First-principles data

compound; space group; system; method; remark; result
anion dissociation (SiCl(NH₂)⁻ → Si(NH₂)⁻ + Cl, gas phase); -; -; ωB97M-V//ωB97X-D3(BJ); "not checked against measurements; a ground state's spin is unsure"; D(0 K) 4.75 eV
amorphous InGaZnO₄ quenched at 270 K/ps; -; Ga atom (bonded to 4 O at 1.83 to 1.90 Å), defect-free, quenched sample 4; HSE06 on r²SCAN geometries; "such values missed their lab check; a learned potential made the glass"; ⁷¹Ga quadrupolar coupling constant C_Q 12.4 MHz
interstitial H at the (101) twin boundary in MnP-type NiSi; -; 1.98 solute atoms per nm²; r²SCAN + Landauer transport; "this method missed its lab check on pure metals' clean boundaries; a lower structure may exist; may not be converged"; "solute contribution to the specific grain boundary resistance -0.3 fΩ m²; area-specific resistance 1.38 fΩ m²; 1 − T̄ (T̄ = mean electron transmission probability) 46.3 %; Landauer conductance per unit area 0.3356 ×10¹⁵ S/m²"
electron-attachment-induced fragmentation of vapor-phase MoSCl into MoS⁻ and neutral Cl; -; -; B2GP-PLYP-D3(BJ)//ωB97X-D3(BJ); not checked against measurements; thermodynamic threshold (T = 0 K) 3.04 eV
Mo–O bond scission in MoO((CH₃)₃CN)* to form Mo((CH₃)₃CN)* and O* on Mo(110); -; -; harmonic transition-state theory on optB88-vdW//rev-vdW-DF2; "the same calculation in rev-vdW-DF2 missed its lab check on barriers; a ligand is bound by another atom than usual; the saddle has no imaginary mode on a rigid slab; the barrier may be too low, as DFT didn't follow the whole path; an earlier saddle may be higher"; "log10 of the rate constant of the forward reaction in s⁻¹ at 200 °C 8.5; log10 of the rate constant of the forward reaction in s⁻¹ at 300 °C 9.4; log10 of the rate constant of the forward reaction in s⁻¹ at 400 °C 10.0"
isolated Cl⁰–Tc⁰ atom pair; -; lowest electronic state found, head-on collision, by centre-of-mass energy; scalar-relativistic LDA; not checked against measurements; "closest-approach distance at 1 eV 1.639 Å; closest-approach distance at 3 eV 1.584 Å; closest-approach distance at 10 eV 1.454 Å; closest-approach distance at 30 eV 1.258 Å; closest-approach distance at 100 eV 1.012 Å; closest-approach distance at 300 eV 0.791 Å"
In-Ga-Zn oxide (amorphous, 1:1:2 metal atomic ratio); -; "In atom (bonded to 6 O; 3.69 Å from the defect) at interstitial H (charge +1; as a hydroxyl; nearest metals Ga at 2.4 Å, Zn at 2.6 Å, Zn at 2.8 Å, Ga at 2.8 Å and In at 3.0 Å)"; r2SCAN; "such values missed their lab check, which had only other elements; a learned potential made the glass"; "¹¹⁵In C_Q 107 MHz; quadrupole asymmetry parameter η 0.80"
C2H6 adsorbed on Ru/Si-terminated CsCl-type RuSi(110); -; -; optB88-vdW//rev-vdW-DF2; the same calculation in rev-vdW-DF2 missed its lab check on binding energies; "ΔG_ads (harmonic approximation, 200 °C, 10 Pa) 0.68 eV; ΔG_ads (harmonic approximation, 300 °C, 10 Pa) 0.87 eV; ΔG_ads (harmonic approximation, 400 °C, 10 Pa) 1.06 eV"
hydroxylated α-Al₂O₃(0001) with a bridging OH density of 15.3 nm⁻²; -; "band of the bend of OH bonded to two Al (mixed with the bend of OH bonded to two Al and Hf; the higher in wavenumber of 2 such; 5 modes per cell) at the reacting site after the step O-H* + HfI4 → O-HfI3* + HI, 1.4 nm² cell"; rev-vdW-DF2; "not checked against measurements; the product may have lower forms"; surface-normal component of the infrared intensity per cell 30 km/mol
A-lanthanum oxide; -; Ar in an interstitial position (Arᵢ); r2SCAN; -; Ar–O nearest-neighbour bond length for charge 0 2.58 Å
gas-phase reaction Ti(OMe)4(NH2Me) → Ti(OMe)4 + MeNH2; -; -; ωB97M-V//PBE0-D3(BJ); not checked against measurements; "bond strength as the dissociation enthalpy at T = 298 K 56.6 kJ mol⁻¹; ΔG (298 K, 1 bar) 5 kJ mol⁻¹; ΔG (500 K, 1 bar) -29 kJ mol⁻¹; ΔG (700 K, 1 bar) -62 kJ mol⁻¹"
monoclinic hafnium oxide; No. 14; substitutional S on the O site (SO), on the O site with 3 Hf neighbours at a mean 2.08 Å, net spin 1 μB at charge +1 and 0 μB at charge 0; r2SCAN; "it has rearranged away from the named sites; one charge is never the lowest (negative U); this method missed its lab check"; "ε(1+/0) − Ev 0.88 eV; donor ionization energy (1+/0) 3.71 eV"
native copper oxide modeled as Cu₂O(100) with 5.6 bridging OH nm⁻²; -; reaction O-H* + HfCp2Cl2 → O-Hf(C5H5)Cl2* + CpH (HfCp2Cl2 = dichlorobis(cyclopentadienyl)hafnium), 1.43 nm² cell, gas at 10 Pa; transition-state theory on HSE06-D3(BJ)//r²SCAN+rVV10; "r2SCAN+rVV10 missed its lab check on sticking probabilities; with estimated vibrations"; log k (base 10, k in s⁻¹) for the surface reaction from the adsorbed state at 250 °C -0.8
TS of the addition channel leading to MoO(OH)₂Cl₂ in the gas-phase reaction of MoO₂Cl₂ with H₂O; -; singlet path; ωB97X-D3(BJ); -; "abs(ν_imag) 1442 cm⁻¹; Hirshfeld charge of the first reactant fragment -0.02 e"
bare InAs(110); -; -; r²SCAN+rVV10; a thin slab's edges, which may be those of its other face; "valence band maximum relative to the vacuum level -5.10 eV; conduction band minimum relative to the vacuum level -4.14 eV"
SiOCH model surface of methylated a-SiO₂ (2.8 Si-CH₃/nm², 1.4 OH/nm²); -; "bis(acetylacetonato)dicarbonylruthenium adsorbed on a full inhibitor layer of bis(dimethylamino)dimethylsilane (bound by SiMe2(NMe2)2 + H* → SiC4H12N* + C2H7N; 0.7 per nm²), 1.45 nm² cell"; r²SCAN+rVV10; "one patch of a glass that a learned potential made; the slab may have a lower form"; "shortest distance from the molecule's H to the surface's Si 3.06 Å; z-position of the precursor Ru relative to the top heavy atom of the undisturbed layer 0.8 Å; net Bader charge on the adsorbed molecule -0.01 e"
monoclinic (P21/c) Hf0.5Zr0.5O2 with Zn on 3.12% of the cation sites and compensating vacancies on 1.56% of the O sites; -; clamped to the polar phase's (001) plane at 0% biaxial strain, in its own lowest orientation, one quasi-random Zr16Hf15ZnO63 cell; r2SCAN; not checked against measurements; "mean static k value at fixed strain 18.8; strain-clamped static relative permittivity normal to the film, longest cell axis out of plane and unique twofold axis in plane 16.0; ε∞ (mean) 4.69; smallest principal component of the clamped static dielectric tensor 15.7; intermediate principal component of the static permittivity tensor (clamped) 20.3; highest principal component of the static clamped-strain permittivity 20.5"
isolated F⁰–Rb⁰ atom pair; -; lowest electronic state found, relative to the separate atoms; scalar-relativistic LDA; not checked against measurements; "potential energy of interaction with the atoms 0.45 Å apart 932.5 eV; potential energy of interaction with the atoms 0.5 Å apart 694.6 eV; potential energy of interaction with the atoms 0.6 Å apart 404.6 eV; potential energy of interaction with the atoms 0.7 Å apart 236.7 eV; potential energy of interaction with the atoms 0.8 Å apart 137.4 eV; potential energy of interaction with the atoms 0.9 Å apart 80.35 eV"
In-Ga-Zn oxide (amorphous, 3:1:2 metal atomic ratio); -; "In atom (bonded to 5 O; 3.74 Å from the defect) at an O vacancy holding two H (charge +2; as one H on metal and a hydroxyl; the missing O was bonded to 2 In and 1 Ga; nearest metals In at 2.1 Å, In at 2.4 Å, Ga at 2.4 Å, Ga at 3.2 Å and Zn at 3.5 Å)"; r2SCAN; "not checked against measurements; a learned potential made the glass; without the cell's charged background, about 0.2 eV higher per unit of positive charge; with the core hole its sign may differ"; "In 1s XPS binding energy shift (initial-state approximation) referenced to the mean of all In sites in the defect-free film 0.29 eV; initial-state contribution to the In 1s binding energy shift, referenced to the same atom with no defect present 0.11 eV"
one Al interstitial in FSG (SiOF) with 7% F; -; charge +1, mean over cells; r2SCAN; the glass is a bond-switching model; "Bader charge of Al at the start of migration 2.54 e; total magnetic moment in the initial state of migration 0 μ_B; distance from Al to its nearest atom at the start of migration 1.67 Å; strain energy of the glass in the initial state of migration 9.84 eV"
clean Si(100)-p(2×2) with buckled dimers; -; reaction AsH3 → AsH2* + H*, 1.18 nm² cell; rev-vdW-DF2//r²SCAN+rVV10; not checked against measurements; reaction energy before product desorption, relative to the separated reactants -1.98 eV
breakdown of CH₃OH already adsorbed on ruthenium (101̄5) into CH₃* and OH*; -; -; RPBE//rev-vdW-DF2; a lower path, on which other bonds change too, may exist; "activation barrier relative to the adsorbed reactant 1.31 eV; ETS relative to the gas-phase reactant 0.90 eV"
Ru₂Si; No. 62; -; RPBE//rev-vdW-DF2; not checked against measurements; "Gf at 200 °C (harmonic phonon calculation) -0.387 eV/atom; Gf at 300 °C (harmonic phonon calculation) -0.388 eV/atom; Gf at 400 °C (harmonic phonon calculation) -0.390 eV/atom"
L12 scandium trialuminide; No. 221; substitutional Cu on the Al site (CuAl); PBEsol; not checked against measurements; "minimum principal component of the elastic dipole tensor (positive = expansive) -3.3 eV; middle principal value of the elastic dipole tensor Pij (positive = expands the crystal) -1.8 eV; largest principal value of the elastic dipole tensor (positive for lattice expansion) -1.8 eV"